Calculated properties

[PET-OMAD-S (machine-learned potential)] Mo2SeTe3, neutral Mo-on-Se antisite in a sheet, 36-atom cell, from the pure elements: formation enthalpy = 4.41 eV
[r2SCAN+rVV10] ordered In0.5Ga0.5AlS3 [C2/c], neutral vacant indium site (Va_In), pure-element reservoirs, 40-atom supercell: formation enthalpy = 4.93 eV
[r2SCAN+D3(BJ)] HgC4N2H4Br2 [C2/m], neutral vacant hydrogen site (Va_H), pure-element reservoirs, 26-atom supercell: formation enthalpy = 2.61 eV
[DFT-PBEsol] sodium hexafluorotitanate [P-31m], neutral vacant fluorine site (Va_F), pure-element reservoirs, 27-atom supercell: formation enthalpy = 5.27 eV